When C3Ge2NbSi4 [P3m1] is calculated with GFN1-xTB (tight binding) (remark: without LO-TO splitting), the top optical phonon is 755 cm⁻¹.
We ran r2SCAN meta-GGA on Si2Tc2Th [I4/mmm] (+1.6% biaxial strain parallel to (001)) (remark: without LO-TO splitting) and found that its top optical phonon is 379 cm⁻¹.
We ran MACE-MPA-0 (machine-learned potential) on Pb6O [P-31c] (remark: without LO-TO splitting) and found that its top optical phonon is 76 cm⁻¹.
We ran PET-MAD-S 1.6 (machine-learned potential) on InGaN2 [Pmc21] (-0.75% uniaxial strain along [010]) (remark: without LO-TO splitting) and found that its top optical phonon is 661 cm⁻¹.